Calculated properties

r2SCAN meta-GGA predicts that MgBiSrBaO6 in F-43m has a net magnetization of 0.083 T and a spin polarization at the Fermi level of -99 %. r2SCAN meta-GGA gives Al2AuMgBa in Imm2 a Fermi-level DOS including spin-orbit effects of 0.51 per eV per atom. r2SCAN meta-GGA predicts that Sc5Mg2Ni2Cu in P4/mbm has an absorption cross section per unit volume of a small sphere in water from 400 to 700 nm of 22 μm²/μm³ and an absorption cross section per unit volume of a small sphere in water from 700 to 1350 nm of 6.4 μm²/μm³. r2SCAN+U gives V4CaSr3O12 in Cm a DOS effective mass md* of the conduction band of 5.3 m_0, an effective density of states in the conduction band at 300 K of 3.1e+20 per cm³, an energy offset of the next same-spin conduction band of 0.13 eV, a hole mass of 4.7 m_0, a valence-band density-of-states effective mass of 8.9 m_0 and an effective density of states in the valence band at 300 K of 6.7e+20 per cm³.